First-principles data

Ag3 As1 Se3 (R3c, rhombohedral) was studied in r2SCAN, where its hull distance equals 18 meV atom⁻¹, its cohesion energy equals 2.86 eV atom⁻¹ and its ρ equals 6.29 g/cm3.
Au2 Cr1 Fe1 S4 (P-3m1, trigonal) was studied in r2SCAN, where its hull distance equals 35 meV atom⁻¹, its cohesion energy equals 3.89 eV atom⁻¹, its ρ equals 7.25 g/cm3 and its SOC-corrected formation energy equals -0.530 eV atom⁻¹.
Fe1 Mn1 Se2 (P-4m2, tetragonal) was studied in r2SCAN+rVV10, where its hull distance equals 87 meV atom⁻¹, its cohesion energy equals 4.02 eV atom⁻¹ and its ρ equals 5.06 g/cm3.
Within r2SCAN+U+rVV10, Ag1 Cl6 Fe1 K2 (P21/c, monoclinic) is found to have a hull distance of 0.0 meV atom⁻¹ and a ρ of 3.09 g/cm3.